Simulation summary

pristine (-111) facet of m-HfO2, surface Hf atom (bonded to 6 O, and to O of the adsorbate; 1.3 Å below the adsorbate-free surface's top heavy atom) beside intact adsorbed CO2, adsorbed at a surface density of 0.76 × 10¹⁴ per cm² / PBEsol ΔSCF on r²SCAN+rVV10 geometries (remark: its lab check passed, but had no case like this; less sure for a transition metal in a compound) / Hf 4f7/2 BE shift from the substrate signal: 0.11 eV
β-Si3N4(0001) surface with 6.0 NH2 and 6.0 NH groups per nm², Hf atom (bonded to 4 F, and to N of the surface) of intact adsorbed HfF4, adsorbed at a surface density of 0.67 × 10¹⁴ per cm² / HSE06 ΔSCF on r²SCAN+rVV10 geometries (remark: not checked against measurements; less sure, as electrons probably drifted into a level that the hole pulls down; less sure for a transition metal in a compound) / Hf 4f7/2 BE shift from Hf with 4 bonded F neighbors in HfF4 vapor: -3.62 eV
OH-terminated α-cristobalite SiO2(101) bearing 4.9 single Si–OH groups per square nanometer, Hf atom (in Cl3HfOZn; bonded to O and 3 Cl) of the adsorbed product of the step Zn-O-H* + HfCl4 → Zn-O-HfCl3* + HCl (earlier: ZnMe2 binds at O-H and loses Me as CH4, then H2O replaces the grafted group's Me with OH, releasing CH4), adsorbed at a surface density of 0.61 × 10¹⁴ per cm² / PBEsol ΔSCF on r²SCAN+rVV10 geometries (remark: not checked against measurements; the product may have lower forms; less sure for a transition metal in a compound) / Hf 4f7/2 BE shift from Hf with 4 bonded Cl neighbors in HfCl4 vapor: -1.45 eV
germanium (100) surface (2×1) whose dimers each carry one hydrogen atom and one OH group, with all the groups on the same side of the row, Hf atom (in C9H24HfN3; bonded to 3 N, and to O of the surface) of the adsorbed product of the step O-H* + Hf(NEtMe)4 → O-Hf(NEtMe)3* + HNEtMe, adsorbed at a surface density of 0.78 × 10¹⁴ per cm² / PBEsol ΔSCF on r²SCAN+rVV10 geometries (remark: not checked against measurements; the product may have lower forms; less sure for a transition metal in a compound) / hafnium 4f7/2 photoemission binding-energy shift ΔE_b, referenced to Hf bound to 4 N in tetrakis(ethylmethylamino)hafnium gas: -0.21 eV
Mo(110) slab with a p(2×1) array of O adatoms in threefold-coordinated hollows (½ monolayer), Hf atom (bonded to 4 Br, and to 2 O of the surface) of intact adsorbed HfBr4, adsorbed at a surface density of 0.89 × 10¹⁴ per cm² / PBEsol ΔSCF on r²SCAN+rVV10 geometries (remark: not checked against measurements; partly dissociated, with a bond stretched by over 18%; less sure for a transition metal in a compound) / Hf 4f7/2 chemical shift from hafnium bonded to 4 Br in the free HfBr4 molecule, vacuum-referenced by adding the adsorbate-free surface's work function: -2.29 eV